First-principles data

zinc-blende GaAs, N-on-As substitution neighboring Li at an interstitial site; r2SCAN (remark: the host may rearrange around N_As–Li_i(-1)); E(+/-) - E_VBM: 0.95 eV
ordered AgGaTe0.5Se1.5 [C2], Te monovacancy; HSE06; E(2+/0) - E_VBM: 0.54 eV; E_CBM - E(2+/0): 0.82 eV; E(0/-) - E_VBM: 0.97 eV; E_CBM - E(0/-): 0.40 eV; E(-/2-) - E_VBM: 1.22 eV; E_CBM - E(-/2-): 0.14 eV
Rb2GeS3 [C2/m], N-on-S substitution, at (x, y, z) = (0, 0.26, 0), Wyckoff 4g; HSE06; E(2+/+) - E_VBM: 0.14 eV; E_CBM - E(2+/+): 3.25 eV; E(+/0) - E_VBM: 0.38 eV; E_CBM - E(+/0): 3.01 eV; E(0/-) - E_VBM: 1.73 eV; E_CBM - E(0/-): 1.66 eV
bixbyite In2O3, Zn-on-In substitution neighboring a Zn-on-In substitution; PBE0 (remark: the host may rearrange around Zn_In–Zn_In(+1)); E(+/0) - E_VBM: 0.99 eV